When a single Ag adatom on Au(100) is calculated with PBEsol (remark: the same calculation in r2SCAN+rVV10 missed its lab check on barriers), the surface migration energy by the hopping mechanism, easiest direction is 0.634 eV and the energy barrier for the exchange mechanism with a surface atom is 0.490 eV. We ran DD-PBE0 on HSE06 geometries on substitutional platinum on the hafnium site in HZO (HfZrO$_{4}$) in #7 (polar orthorhombic phase, Hf and Zr in alternate (001) planes, charge -3, spin 1/2, about C1 symmetry, nucleus: Zr with 7 O at 2.07 to 2.32 Å, 3.9 Å from the atom with the most spin) (remark: this charge is never the stable one) and found that its site spin magnetisation (Voronoi-cell integration) is 0.009 electrons.